DFT results

DFT (PBE) gives Na₃BiO₄ (C2/c) a net magnetic moment μ of 0.00 μB per atom.
r2SCAN meta-GGA predicts that LiVTe₂ (C2/m) has a net magnetic moment μ of 0.51 μB per atom.
PBE0 predicts that Ca₆Zr₅TiF₃₆ (P3̄m1) has a net magnetic moment μ of 0.00 μB per atom.
r²SCAN+rVV10 gives BaSeF (Cmce) a net magnetic moment μ of 0.00 μB per atom.
HSE06+D3 predicts that 2H-SnS₂ has a net magnetic moment μ of 0.00 μB per atom.
r²SCAN+U predicts that TlSr2MnO5 (Ima2) has a net magnetic moment μ of 0.00 μB per atom.
r²SCAN+U predicts that NiPtO3 (R3c) has a net magnetic moment μ of 0.00 μB per atom.
r²SCAN+rVV10 gives NaI₇O₁₈ (P3) a net magnetic moment μ of 0.00 μB per atom.